First-principles data

With r2SCAN+rVV10, we obtain for RuO2 (110) (P42/mnm) deposited on Ag2ZnSiS4 (010) (Pc) (remark: this method failed a lab check: work of separation) a work of separation per unit area of 1.12 J/m^2.

With r2SCAN+rVV10, we obtain for TiAlN2 (001) (P4/mmm) [rock salt (100)] deposited on ZrNi3 (10-10) (P63/mmc) a work of separation per unit area of 3.51 J/m^2, a minimum interfacial distance of 2.02 Å and an interfacial contact potential of -3.27 eV.